When a tungsten dopant on a molybdenum site (W(Mo)) in TaNbMoCr in F4̄3m (1 in every 8 substituted) is calculated with DFT (r2SCAN), the D(E) averaged from about 0.4 eV below to about 0.4 eV above E_F is 0.932 states/eV per atom. When Ag₂GeSbS₄ in Pmn2₁ is calculated with r2SCAN+D3(BJ)-ATM, the D(E) averaged from about 0.4 eV below to about 0.4 eV above E_F is 0.113 states/eV per atom.